Calculated properties

P occupying W sites at the coincidence-lattice interface of tetragonal WSi₂(110) against Ti-terminated TiN(111), 1 solute per 0.71 nm², 4:9 surface unit cell match, twist angle 0.2°, TiN strain 1.2% and 0.4% by DFT (r2SCAN) (remark: not checked against measurements; an idealized interface, with no sites tried inside the TiN; the conductor would break within itself first) => free-surface segregation energy from a substitutional site in bulk WSi2 (negative if bound) (solute on the TiN fracture surface) -6.64 eV